* Sn$_4$Rh$_2$Ni (R$\bar{3}$m): r2SCAN meta-GGA Im ε$_{inter}$ at ħω = 3 eV 15, Im ε$_{inter}$ at ħω = 5 eV 9.2
* AuPtBaSb$_2$ (P2$_1$/m): r2SCAN+rVV10 average QTAIM charge of Ba 1.31 e, average QTAIM charge of Pt -1.10 e, average QTAIM charge of Au -0.63 e, average QTAIM charge of Sb 0.21 e